crystal & case & functional & remark & result \\
\hline
gas-phase silylation reaction ScBr$_{3}$ + Si$_{2}$Cl$_{6}$ → Sc(SiCl$_{3}$)Br$_{2}$ + SiBrCl$_{3}$ & - & ωB97X-D3(BJ) & an atom bridges the metal and another atom in the product & newly formed Sc–Si bond distance in product 1 2.61 Å; Mayer's bond order for the new scandium-silicon bond in the first-listed product 0.71; q$_{Hirshfeld}$(Sc) in product 1 0.43 e \\
gas-phase silylation Sc(Me-amd)Cp2 + SiH4 → Sc(SiH3)Cp2 + HMe-amd & HMe-amd: N,N'-dimethylacetamidine, Me-amd: N,N'-dimethylacetamidinate & ωB97X-D3(BJ) & - & newly formed Sc–Si bond distance in product 1 2.69 Å; Mayer's bond order for the new scandium-silicon bond in the first-listed product 0.87; q$_{Hirshfeld}$(Sc) in product 1 0.39 e; new H–N bond length in the second product 1.00 Å; Mayer bond order between the newly bonded H and N atoms in the second product 0.97 \\